Calculated properties

When Ba2OTe (Cmcm) is calculated with r2SCAN+rVV10, the rms vibrational amplitude of Te in the a direction at 298 K is 0.103 Å, the rms vibrational amplitude of Te in the b direction at 298 K is 0.113 Å and the rms thermal displacement of Te atoms parallel to c at 298 K is 0.140 Å.
We ran r2SCAN+rVV10 on V$_3$MoS$_8$ (Cm) and found that its rms vibrational amplitude of S in the a direction at 298 K is 0.090 Å, its rms vibrational amplitude of S in the b direction at 298 K is 0.078 Å and its rms thermal displacement of S atoms parallel to c at 298 K is 0.079 Å.
When BeSnAsP (Cc) is calculated with r2SCAN, the rms vibrational amplitude of As in the a direction at 298 K is 0.082 Å, the rms vibrational amplitude of As in the b direction at 298 K is 0.083 Å, the rms thermal displacement of As atoms parallel to c at 298 K is 0.084 Å, the rms vibrational amplitude of P in the a direction at 298 K is 0.082 Å, the rms vibrational amplitude of P in the b direction at 298 K is 0.083 Å and the rms thermal displacement of P atoms parallel to c at 298 K is 0.080 Å.
When Nd$_2$Mo$_2$O$_7$ (I4$_1$/a) is calculated with r2SCAN+U, the rms thermal displacement of Nd atoms parallel to c at 298 K is 0.082 Å, the r.m.s. amplitude of thermal vibration of Nd transverse to the c-axis at T = 298 K is 0.082 Å, the rms thermal displacement of Mo atoms parallel to c at 298 K is 0.055 Å, the r.m.s. amplitude of thermal vibration of Mo transverse to the c-axis at T = 298 K is 0.056 Å, the rms thermal displacement of O atoms parallel to c at 298 K is 0.076 Å and the r.m.s. amplitude of thermal vibration of O transverse to the c-axis at T = 298 K is 0.077 Å.
We ran r2SCAN+U on rhombohedral CrVMo2O6 (R3) and found that its rms thermal displacement of O atoms parallel to c at 298 K is 0.072 Å and its r.m.s. amplitude of thermal vibration of O transverse to the c-axis at T = 298 K is 0.068 Å.
We ran r2SCAN+U on Y$_2$MnF$_8$ (C2/m) and found that its rms vibrational amplitude of F in the a direction at 298 K is 0.104 Å, its rms vibrational amplitude of F in the b direction at 298 K is 0.090 Å and its rms thermal displacement of F atoms parallel to c at 298 K is 0.098 Å.
When AgPdInO$_4$ (Imma) is calculated with r2SCAN, the rms vibrational amplitude of Ag in the a direction at 298 K is 0.114 Å, the rms vibrational amplitude of Ag in the b direction at 298 K is 0.110 Å, the rms thermal displacement of Ag atoms parallel to c at 298 K is 0.110 Å, the rms vibrational amplitude of Pd in the a direction at 298 K is 0.061 Å, the rms vibrational amplitude of Pd in the b direction at 298 K is 0.069 Å and the rms thermal displacement of Pd atoms parallel to c at 298 K is 0.065 Å.
When BaCaAg$_2$P$_2$ (P-3m1) is calculated with r2SCAN, the rms thermal displacement of Ba atoms parallel to c at 298 K is 0.097 Å, the r.m.s. amplitude of thermal vibration of Ba transverse to the c-axis at T = 298 K is 0.098 Å, the rms thermal displacement of Ca atoms parallel to c at 298 K is 0.098 Å, the r.m.s. amplitude of thermal vibration of Ca transverse to the c-axis at T = 298 K is 0.110 Å, the rms thermal displacement of Ag atoms parallel to c at 298 K is 0.124 Å and the r.m.s. amplitude of thermal vibration of Ag transverse to the c-axis at T = 298 K is 0.100 Å.
When BaBiCuSe$_3$ (P2$_1$/m) is calculated with r2SCAN+rVV10, the rms vibrational amplitude of Ba in the a direction at 298 K is 0.113 Å, the rms vibrational amplitude of Ba in the b direction at 298 K is 0.094 Å, the rms thermal displacement of Ba atoms parallel to c at 298 K is 0.112 Å, the rms vibrational amplitude of Bi in the a direction at 298 K is 0.111 Å, the rms vibrational amplitude of Bi in the b direction at 298 K is 0.101 Å and the rms thermal displacement of Bi atoms parallel to c at 298 K is 0.116 Å.
When CeRhAs (Pnma) is calculated with r2SCAN, the rms vibrational amplitude of Ce in the a direction at 298 K is 0.086 Å, the rms vibrational amplitude of Ce in the b direction at 298 K is 0.095 Å, the rms thermal displacement of Ce atoms parallel to c at 298 K is 0.093 Å, the rms vibrational amplitude of Rh in the a direction at 298 K is 0.153 Å, the rms vibrational amplitude of Rh in the b direction at 298 K is 0.092 Å and the rms thermal displacement of Rh atoms parallel to c at 298 K is 0.099 Å.
We ran r2SCAN on AlOF (aluminum fluoride oxide) (Pnma) and found that its rms vibrational amplitude of Al in the a direction at 298 K is 0.062 Å, its rms vibrational amplitude of Al in the b direction at 298 K is 0.067 Å, its rms thermal displacement of Al atoms parallel to c at 298 K is 0.069 Å, its rms vibrational amplitude of O in the a direction at 298 K is 0.067 Å, its rms vibrational amplitude of O in the b direction at 298 K is 0.069 Å and its rms thermal displacement of O atoms parallel to c at 298 K is 0.078 Å.
We ran r2SCAN on ErAgW$_2$O$_8$ (C2/m) and found that its rms vibrational amplitude of W in the a direction at 298 K is 0.067 Å, its rms vibrational amplitude of W in the b direction at 298 K is 0.066 Å, its rms thermal displacement of W atoms parallel to c at 298 K is 0.065 Å, its rms vibrational amplitude of O in the a direction at 298 K is 0.086 Å, its rms vibrational amplitude of O in the b direction at 298 K is 0.090 Å and its rms thermal displacement of O atoms parallel to c at 298 K is 0.088 Å.
When TlCr$_3$S$_5$ (C2/m) is calculated with r2SCAN, the rms vibrational amplitude of Tl in the a direction at 298 K is 0.219 Å, the rms vibrational amplitude of Tl in the b direction at 298 K is 0.154 Å, the rms thermal displacement of Tl atoms parallel to c at 298 K is 0.169 Å, the rms vibrational amplitude of Cr in the a direction at 298 K is 0.082 Å, the rms vibrational amplitude of Cr in the b direction at 298 K is 0.072 Å and the rms thermal displacement of Cr atoms parallel to c at 298 K is 0.079 Å.
When LiTi2(PO4)3 (R-3c) is calculated with r2SCAN, the rms thermal displacement of O atoms parallel to c at 298 K is 0.102 Å and the r.m.s. amplitude of thermal vibration of O transverse to the c-axis at T = 298 K is 0.099 Å.
We ran r2SCAN+U on orthorhombic perovskite sodium uranate(V) and found that its rms vibrational amplitude of Na in the a direction at 298 K is 0.129 Å, its rms vibrational amplitude of Na in the b direction at 298 K is 0.134 Å, its rms thermal displacement of Na atoms parallel to c at 298 K is 0.115 Å, its rms vibrational amplitude of U in the a direction at 298 K is 0.058 Å, its rms vibrational amplitude of U in the b direction at 298 K is 0.059 Å and its rms thermal displacement of U atoms parallel to c at 298 K is 0.059 Å.
When Sr$_2$NCl (strontium nitride chloride) (R-3m) is calculated with r2SCAN, the rms thermal displacement of Sr atoms parallel to c at 298 K is 0.089 Å, the r.m.s. amplitude of thermal vibration of Sr transverse to the c-axis at T = 298 K is 0.089 Å, the rms thermal displacement of N atoms parallel to c at 298 K is 0.103 Å, the r.m.s. amplitude of thermal vibration of N transverse to the c-axis at T = 298 K is 0.093 Å, the rms thermal displacement of Cl atoms parallel to c at 298 K is 0.102 Å and the r.m.s. amplitude of thermal vibration of Cl transverse to the c-axis at T = 298 K is 0.118 Å.
We ran r2SCAN+U on AgCoIrF$_6$ (P-31c) and found that its rms thermal displacement of F atoms parallel to c at 298 K is 0.168 Å and its r.m.s. amplitude of thermal vibration of F transverse to the c-axis at T = 298 K is 0.132 Å.
We ran r2SCAN+U on MnSnTeO$_6$ (P-31c) and found that its rms thermal displacement of O atoms parallel to c at 298 K is 0.083 Å and its r.m.s. amplitude of thermal vibration of O transverse to the c-axis at T = 298 K is 0.077 Å.
We ran r2SCAN on Cu$_2$ZnSiSe$_4$ (copper zinc silicon selenide) (I-4) and found that its rms thermal displacement of Cu atoms parallel to c at 298 K is 0.126 Å, its r.m.s. amplitude of thermal vibration of Cu transverse to the c-axis at T = 298 K is 0.128 Å, its rms thermal displacement of Zn atoms parallel to c at 298 K is 0.111 Å, its r.m.s. amplitude of thermal vibration of Zn transverse to the c-axis at T = 298 K is 0.113 Å, its rms thermal displacement of Si atoms parallel to c at 298 K is 0.087 Å and its r.m.s. amplitude of thermal vibration of Si transverse to the c-axis at T = 298 K is 0.089 Å.
We ran r2SCAN on Ca2InNbO6 (P21/c) and found that its rms vibrational amplitude of Ca in the a direction at 298 K is 0.084 Å, its rms vibrational amplitude of Ca in the b direction at 298 K is 0.079 Å, its rms thermal displacement of Ca atoms parallel to c at 298 K is 0.091 Å, its rms vibrational amplitude of In in the a direction at 298 K is 0.062 Å, its rms vibrational amplitude of In in the b direction at 298 K is 0.059 Å and its rms thermal displacement of In atoms parallel to c at 298 K is 0.060 Å.
We ran r2SCAN on PtScTaO$_6$ (P4$_2$nm) and found that its rms thermal displacement of Pt atoms parallel to c at 298 K is 0.046 Å, its r.m.s. amplitude of thermal vibration of Pt transverse to the c-axis at T = 298 K is 0.048 Å, its rms thermal displacement of Sc atoms parallel to c at 298 K is 0.059 Å, its r.m.s. amplitude of thermal vibration of Sc transverse to the c-axis at T = 298 K is 0.071 Å, its rms thermal displacement of Ta atoms parallel to c at 298 K is 0.051 Å and its r.m.s. amplitude of thermal vibration of Ta transverse to the c-axis at T = 298 K is 0.058 Å.
We ran r2SCAN on La$_3$Ni (Pnma) and found that its rms vibrational amplitude of La in the a direction at 298 K is 0.139 Å, its rms vibrational amplitude of La in the b direction at 298 K is 0.148 Å, its rms thermal displacement of La atoms parallel to c at 298 K is 0.147 Å, its rms vibrational amplitude of Ni in the a direction at 298 K is 0.127 Å, its rms vibrational amplitude of Ni in the b direction at 298 K is 0.189 Å and its rms thermal displacement of Ni atoms parallel to c at 298 K is 0.173 Å.
When Lu$_2$Cu$_2$O$_5$ (Pna2$_1$) is calculated with r2SCAN, the rms vibrational amplitude of O in the a direction at 298 K is 0.074 Å, the rms vibrational amplitude of O in the b direction at 298 K is 0.084 Å and the rms thermal displacement of O atoms parallel to c at 298 K is 0.075 Å.
We ran r2SCAN on CaB$_2$O$_4$ (calcium metaborate) (Pbcn) and found that its rms vibrational amplitude of O in the a direction at 298 K is 0.081 Å, its rms vibrational amplitude of O in the b direction at 298 K is 0.083 Å and its rms thermal displacement of O atoms parallel to c at 298 K is 0.135 Å.
We ran r2SCAN on ordered chalcopyrite zinc tin diphosphide and found that its rms thermal displacement of Zn atoms parallel to c at 298 K is 0.100 Å, its r.m.s. amplitude of thermal vibration of Zn transverse to the c-axis at T = 298 K is 0.100 Å, its rms thermal displacement of Sn atoms parallel to c at 298 K is 0.086 Å, its r.m.s. amplitude of thermal vibration of Sn transverse to the c-axis at T = 298 K is 0.087 Å, its rms thermal displacement of P atoms parallel to c at 298 K is 0.087 Å and its r.m.s. amplitude of thermal vibration of P transverse to the c-axis at T = 298 K is 0.087 Å.
When LaAg$_3$P$_2$S$_8$ (C2/c) is calculated with r2SCAN, the rms vibrational amplitude of Ag in the a direction at 298 K is 0.161 Å, the rms vibrational amplitude of Ag in the b direction at 298 K is 0.181 Å, the rms thermal displacement of Ag atoms parallel to c at 298 K is 0.166 Å, the rms vibrational amplitude of La in the a direction at 298 K is 0.130 Å, the rms vibrational amplitude of La in the b direction at 298 K is 0.112 Å and the rms thermal displacement of La atoms parallel to c at 298 K is 0.111 Å.
When CoMnSc$_2$O$_6$ (P2$_1$/c) is calculated with r2SCAN+U, the rms vibrational amplitude of Sc in the a direction at 298 K is 0.069 Å, the rms vibrational amplitude of Sc in the b direction at 298 K is 0.062 Å, the rms thermal displacement of Sc atoms parallel to c at 298 K is 0.081 Å, the rms vibrational amplitude of O in the a direction at 298 K is 0.075 Å, the rms vibrational amplitude of O in the b direction at 298 K is 0.072 Å and the rms thermal displacement of O atoms parallel to c at 298 K is 0.084 Å.
We ran r2SCAN+rVV10 on BaCaTe$_4$ (P4/nbm) and found that its rms thermal displacement of Ba atoms parallel to c at 298 K is 0.106 Å, its r.m.s. amplitude of thermal vibration of Ba transverse to the c-axis at T = 298 K is 0.119 Å, its rms thermal displacement of Ca atoms parallel to c at 298 K is 0.113 Å, its r.m.s. amplitude of thermal vibration of Ca transverse to the c-axis at T = 298 K is 0.124 Å, its rms thermal displacement of Te atoms parallel to c at 298 K is 0.122 Å and its r.m.s. amplitude of thermal vibration of Te transverse to the c-axis at T = 298 K is 0.117 Å.
When Ba$_5$Er$_8$Zn$_4$O$_{21}$ (I4/m) is calculated with r2SCAN, the rms thermal displacement of O atoms parallel to c at 298 K is 0.081 Å and the r.m.s. amplitude of thermal vibration of O transverse to the c-axis at T = 298 K is 0.082 Å.
When IrAsSe (Pca2$_1$) is calculated with r2SCAN, the rms vibrational amplitude of Ir in the a direction at 298 K is 0.049 Å, the rms vibrational amplitude of Ir in the b direction at 298 K is 0.049 Å, the rms thermal displacement of Ir atoms parallel to c at 298 K is 0.049 Å, the rms vibrational amplitude of As in the a direction at 298 K is 0.055 Å, the rms vibrational amplitude of As in the b direction at 298 K is 0.055 Å and the rms thermal displacement of As atoms parallel to c at 298 K is 0.055 Å.
When LaCuS$_2$ (P2$_1$/c) is calculated with r2SCAN, the rms vibrational amplitude of La in the a direction at 298 K is 0.087 Å, the rms vibrational amplitude of La in the b direction at 298 K is 0.077 Å, the rms thermal displacement of La atoms parallel to c at 298 K is 0.085 Å, the rms vibrational amplitude of Cu in the a direction at 298 K is 0.111 Å, the rms vibrational amplitude of Cu in the b direction at 298 K is 0.142 Å and the rms thermal displacement of Cu atoms parallel to c at 298 K is 0.139 Å.
We ran r2SCAN+rVV10 on Ca$_2$MgBiSb (Cmc2$_1$) and found that its rms vibrational amplitude of Bi in the a direction at 298 K is 0.092 Å, its rms vibrational amplitude of Bi in the b direction at 298 K is 0.105 Å, its rms thermal displacement of Bi atoms parallel to c at 298 K is 0.153 Å, its rms vibrational amplitude of Sb in the a direction at 298 K is 0.091 Å, its rms vibrational amplitude of Sb in the b direction at 298 K is 0.103 Å and its rms thermal displacement of Sb atoms parallel to c at 298 K is 0.100 Å.